* orthorhombic CaPd₅Sb₂ in Immm, No. 71: r2SCAN optical dielectric constant (real part, 633 nm) -5.5, ε″(633 nm) 15